First-principles data

[DD-PBE0 on HSE06 geometries] boron nitride [F4̄3m, cubic], C_{N}–V_{B}, charge -1, spin 1/2, about Cs symmetry, nucleus: B with 4 N at 1.50 to 1.58 Å, 1.5 Å from the atom with the most spin, mean of 2 alike: isotropic ¹¹B hyperfine coupling a = -13.5 MHz, axial ¹¹B hyperfine coupling b (A∥ = a + 2b) = 1.88 MHz, quadrupole coupling eQVzz/h of ¹¹B = -0.64 MHz, net spin on the atom (in its Voronoi cell) = -0.006 electrons